Computed values

reaction of Al(CH3)2(NH2) with NH3 to form Al(CH3)(NH2)2 and CH4 in the gas phase; ωB97M-V//ωB97X-D3(BJ); reaction enthalpy ΔH_r (298 K) -89.9 kJ/mol; molar Gibbs energy change on reaction at 100 °C and a pressure of 1 bar -88.1 kJ/mol; molar Gibbs energy change on reaction at 200 °C and a pressure of 1 bar -88.0 kJ/mol; molar Gibbs energy change on reaction at 300 °C and a pressure of 1 bar -87.9 kJ/mol; molar Gibbs energy change on reaction at 400 °C and a pressure of 1 bar -87.9 kJ/mol
homogeneous gas reaction in which Pt(CH3)2(CO)2 oxidatively adds SiH2Cl2 to afford Pt(SiH2Cl)(CH3)2Cl(CO)2; PBE0-D3(BJ)//ωB97X-D3(BJ) (remark: the same calculation in ωB97M-V missed its lab check on transition metals' reaction enthalpies; the path may end in a higher isomer of the product); reaction enthalpy ΔH_r (298 K) 50.8 kJ/mol
gas-phase reaction between WCl5 and SiHCl yielding the insertion product W(SiHCl2)Cl4; ωB97M-V//ωB97X-D3(BJ) (remark: this method missed its lab check on transition metals' reaction enthalpies; strong spin-orbit coupling is left out; the bond is only partly broken in the product); reaction enthalpy ΔH_r (298 K) -213.7 kJ/mol; molar Gibbs energy change on reaction at 100 °C and a pressure of 1 bar -151.7 kJ/mol; molar Gibbs energy change on reaction at 200 °C and a pressure of 1 bar -134.9 kJ/mol; molar Gibbs energy change on reaction at 300 °C and a pressure of 1 bar -118.2 kJ/mol; molar Gibbs energy change on reaction at 400 °C and a pressure of 1 bar -101.6 kJ/mol
gas-phase abstraction Rh(acac)(cod) + CH3 → Rh(cyclo[CH2CH2CHCHCH2CHCHCH])(acac) + CH4, acac: acetylacetonate, cod: 1,5-cyclooctadiene; PW6B95-D3(BJ)//ωB97X-D3(BJ) (remark: the same calculation in ωB97M-V missed its lab check on transition metals' reaction enthalpies); reaction enthalpy ΔH_r (298 K) -78.9 kJ/mol
gas-phase ligand-exchange reaction BCl(CH2CH3)2 + Zn(C2H5)2 → B(CH2CH3)3 + Zn(C2H5)Cl; PW6B95-D3(BJ)//ωB97X-D3(BJ) (remark: not checked against measurements); reaction enthalpy ΔH_r (298 K) -73.3 kJ/mol
the gas-phase ligand exchange MoHF5 + BH3 → MoH2F4 + BH2F; ωB97M-V//ωB97X-D3(BJ) (remark: not checked against measurements; a species has a lower, rearranged form); reaction enthalpy ΔH_r (298 K) -103.3 kJ/mol; molar Gibbs energy change on reaction at 100 °C and a pressure of 1 bar -110.2 kJ/mol; molar Gibbs energy change on reaction at 200 °C and a pressure of 1 bar -112.0 kJ/mol; molar Gibbs energy change on reaction at 300 °C and a pressure of 1 bar -113.7 kJ/mol; molar Gibbs energy change on reaction at 400 °C and a pressure of 1 bar -115.5 kJ/mol
addition reaction WOCl4 + H2S → W(OH)(SH)Cl4 in the gas phase; PBE0-D3(BJ)//ωB97X-D3(BJ) (remark: not checked against measurements); reaction enthalpy ΔH_r (298 K) 39.1 kJ/mol
gas-phase reaction SiH2(N(CH3)2)(OH) + H2O = SiH(N(CH3)2)(OH)2 + H2; PW6B95-D3(BJ)//ωB97X-D3(BJ); reaction enthalpy ΔH_r (298 K) -107.0 kJ/mol
the gas-phase ligand exchange Sc(N(CH3)2)3 + Si2H6 → ScH(N(CH3)2)2 + CH3N(CH3)SiH2SiH3; ωB97M-V//ωB97X-D3(BJ) (remark: not checked against measurements); reaction enthalpy ΔH_r (298 K) 54.2 kJ/mol; molar Gibbs energy change on reaction at 100 °C and a pressure of 1 bar 44.3 kJ/mol; molar Gibbs energy change on reaction at 200 °C and a pressure of 1 bar 41.4 kJ/mol; molar Gibbs energy change on reaction at 300 °C and a pressure of 1 bar 38.3 kJ/mol; molar Gibbs energy change on reaction at 400 °C and a pressure of 1 bar 35.2 kJ/mol
reaction of RhCl(CO)2 with HBr to form RhBr(CO)2 and HCl in the gas phase; PW6B95-D3(BJ)//ωB97X-D3(BJ) (remark: the same calculation in ωB97M-V missed its lab check on transition metals' reaction enthalpies); reaction enthalpy ΔH_r (298 K) -18.8 kJ/mol
the gas-phase abstraction Ir(EtCp)(CO)2 + O → Ir(cyclo[C(CHCH3)CHCHCHCH])(CO)2 + OH; PBE0-D3(BJ)//ωB97X-D3(BJ) (remark: the same calculation in ωB97M-V missed its lab check on transition metals' reaction enthalpies); reaction enthalpy ΔH_r (298 K) -69.4 kJ/mol
the gas-phase abstraction Ir(acac)(CO)2 + O → Ir(CH3C(O)CHC(CH2)O)(CO)2 + OH, acac: acetylacetonate; PBE0-D3(BJ)//ωB97X-D3(BJ) (remark: the same calculation in ωB97M-V missed its lab check on transition metals' reaction enthalpies); reaction enthalpy ΔH_r (298 K) -44.0 kJ/mol
gas-phase ligand-exchange reaction Rh(CH3)Cl2 + Al(CH3)3 → Rh(CH3)2Cl + Al(CH3)2Cl; CCSD(T)//ωB97X-D3(BJ) (remark: not checked against measurements; a large T1 diagnostic); reaction enthalpy ΔH_r (298 K) -115.4 kJ/mol
the gas-phase protolysis BCl2OCH3 + CH3OH → BCl(OCH3)2 + HCl; PBE0-D3(BJ)//ωB97X-D3(BJ); reaction enthalpy ΔH_r (298 K) -50.1 kJ/mol
the gas-phase oxidative addition Rh(EtCp) + Cl2 → Rh(EtCp)Cl2; PW6B95-D3(BJ)//ωB97X-D3(BJ) (remark: the same calculation in ωB97M-V missed its lab check on transition metals' reaction enthalpies); reaction enthalpy ΔH_r (298 K) -446.0 kJ/mol
gas-phase protolysis SiH(N(CH3)2)3 + N2H4 → Si(N(CH3)2)3(NHNH2) + H2; r2SCAN-D4//ωB97X-D3(BJ); reaction enthalpy ΔH_r (298 K) -64.2 kJ/mol
gas-phase abstraction MoH2Cp2 + F → MoHCp2 + HF; r2SCAN-D4//ωB97X-D3(BJ) (remark: the same calculation in ωB97M-V missed its lab check on transition metals' reaction enthalpies); reaction enthalpy ΔH_r (298 K) -274.8 kJ/mol
reaction of Ti(CH3)Cl3 with HCOOH to form Ti(HCOO)Cl3 and CH4 in the gas phase; CCSD(T)//ωB97X-D3(BJ) (remark: the same calculation in ωB97M-V missed its lab check on transition metals' reaction enthalpies); reaction enthalpy ΔH_r (298 K) -140.3 kJ/mol
the gas-phase oxidative addition RuCl2(CO)2 + SiH2Cl2 → Ru(SiH2Cl)Cl3(CO)2; ωB97M-V//ωB97X-D3(BJ) (ωB97X-V for some structures) (remark: this method missed its lab check on transition metals' reaction enthalpies; a species has a lower, rearranged form; a species is a high-lying triplet, not what would really form); reaction enthalpy ΔH_r (298 K) 135.0 kJ/mol; molar Gibbs energy change on reaction at 100 °C and a pressure of 1 bar 186.4 kJ/mol; molar Gibbs energy change on reaction at 200 °C and a pressure of 1 bar 200.9 kJ/mol; molar Gibbs energy change on reaction at 300 °C and a pressure of 1 bar 215.3 kJ/mol; molar Gibbs energy change on reaction at 400 °C and a pressure of 1 bar 229.6 kJ/mol
gas-phase ligand-exchange reaction Ta(CH3O)2(CH3)3 + Al(CH3)3 → Ta(CH3O)(CH3)4 + Al(CH3O)(CH3)2; PBE0-D3(BJ)//ωB97X-D3(BJ) (remark: not checked against measurements); reaction enthalpy ΔH_r (298 K) 61.9 kJ/mol
gas-phase abstraction Ru(dmbd)(CO)3 + F → Ru(CH3C(CH2)C(CH2)CH2)(CO)3 + HF, dmbd: 2,3-dimethylbutadiene; PW6B95-D3(BJ)//ωB97X-D3(BJ) (remark: the same calculation in ωB97M-V missed its lab check on transition metals' reaction enthalpies); reaction enthalpy ΔH_r (298 K) -176.1 kJ/mol
the gas-phase ligand exchange TaI5 + TiCl4 → TaClI4 + TiCl3I; PW6B95-D3(BJ)//ωB97X-D3(BJ) (remark: not checked against measurements); reaction enthalpy ΔH_r (298 K) -3.2 kJ/mol
reaction of BBr3 with SiHCl3 to form BBr2SiCl3 and HBr in the gas phase; PW6B95-D3(BJ)//ωB97X-D3(BJ) (remark: not checked against measurements); reaction enthalpy ΔH_r (298 K) 71.9 kJ/mol
reaction of Pt(CH3)2(CO)2 with CH3OH to form Pt(CH3O)(CH3)(CO)2 and CH4 in the gas phase; PBE0-D3(BJ)//ωB97X-D3(BJ) (remark: the same calculation in ωB97M-V missed its lab check on transition metals' reaction enthalpies); reaction enthalpy ΔH_r (298 K) -12.3 kJ/mol